Simulation summary

When MgPbSSe in R3m, No. 160 is calculated with GGA-PBEsol, the V/N is 22.9 Å³ per atom.
When AlLi2BaS4 in I222, No. 23 is calculated with HSE06, the V/N is 22.3 Å³ per atom.